Compound	Space group	System	Functional	Work function φ [eV]
tetragonal Nb₆MoRu	I4/mmm	(100) facet, 4.5 Å film	DFT-r2SCAN	4.34
BaGa4	I4/mmm	(100) surface, 11.3 Å film	DFT-HSE06	3.51